Calculated properties

Task: estimate the HSE06+D3(BJ) result for $\mathrm{Pb_{In}}$ in InGa$_{7}$Se$_{6}$S$_{2}$ (P3m1, no. 156) (1 in every 4 substituted).
Answer: calculated energy of the lowest unoccupied state relative to the highest occupied state 0.000 eV

Q: What does SOGGA give for neutral $\mathrm{V_{Al}}$ (site 6 of 6) in Al$_{6}$PAs$_{3}$Sb$_{2}$ (P3m1, no. 156) (calculated in a cell of 48 atoms) (remark: doubtful: the moment doesn't fit the electron count, so bands are partly filled on this k-mesh)?
A: The calculated energy of the lowest unoccupied state relative to the highest occupied state is 0.000 eV.

Q: What does r²SCAN give for In3Ga4AlSb8 (Pm)?
A: The calculated energy of the lowest unoccupied state relative to the highest occupied state is 0.124 eV.

Q: What does GFN1-xTB (tight binding) give for neutral $\mathrm{V_{Ge}}$ (site 1 of 2) in SnGe$_{3}$Si$_{6}$ (I$\bar{4}$m2, no. 119) (calculated in a cell of 30 atoms)?
A: The calculated energy of the lowest unoccupied state relative to the highest occupied state is 0.000 eV.

Q: What does LDA give for a neutral Sb vacancy (site 2 of 4) in Al3PSb2 (P3m1) (36-atom cell)?
A: The calculated energy of the lowest unoccupied state relative to the highest occupied state is 0.000 eV.

Task: estimate the LDA result for $\mathrm{Si_{As}}$ (site 2 of 3) in In$_{8}$As$_{3}$Sb$_{5}$ (Cm, no. 8) (1 in every 9 substituted).
Answer: calculated energy of the lowest unoccupied state relative to the highest occupied state 0.000 eV

Q: What does r²SCAN+D4 give for $\mathrm{Sb_{Te}}$ (next to 3 Hg and 1 Zn) in Hg$_{2}$Zn$_{2}$S$_{3}$Te (Pm, no. 6) (1 in every 4 substituted)?
A: The calculated energy of the lowest unoccupied state relative to the highest occupied state is 0.000 eV.

Q: What does GGA-PBEsol give for Pb substituting for Na (next to 4 As, 5 Na and 3 Tl) in Na2TlAs (P21/m) (1 in 24)?
A: The calculated energy of the lowest unoccupied state relative to the highest occupied state is 0.000 eV.